Computed values

Al2CuW3 (P2/m); PBEsol (remark: without LO-TO splitting); maximum zone-center phonon frequency (no LO-TO splitting): 347 cm⁻¹
SnHfO4 (Cmmm), biaxially strained by -3% in the (001) plane; PBEsol (remark: without LO-TO splitting); maximum zone-center phonon frequency (no LO-TO splitting): 815 cm⁻¹
Ca2Mn2Ge2C (C2/m); PET-OMat-S (machine-learned potential) (remark: without LO-TO splitting); maximum zone-center phonon frequency (no LO-TO splitting): 623 cm⁻¹
lead(II) metasilicate (PbSiO3) (Pm-3m), biaxially strained by -4.5% in the (001) plane; r2SCAN (remark: without LO-TO splitting); maximum zone-center phonon frequency (no LO-TO splitting): 715 cm⁻¹
α-ZrBaP2O8; PBEsol (remark: without LO-TO splitting); maximum zone-center phonon frequency (no LO-TO splitting): 1168 cm⁻¹
CaPd3B (P4mm), +3% shear strain between [001] and [110]; r2SCAN (remark: without LO-TO splitting); maximum zone-center phonon frequency (no LO-TO splitting): 523 cm⁻¹
InCu2Ta (Fm-3m), biaxially strained by +3% in the (110) plane; r2SCAN (remark: without LO-TO splitting); maximum zone-center phonon frequency (no LO-TO splitting): 190 cm⁻¹
Mg2Hg5STe6 (R3m); PET-OMat-S (machine-learned potential) (remark: without LO-TO splitting); maximum zone-center phonon frequency (no LO-TO splitting): 339 cm⁻¹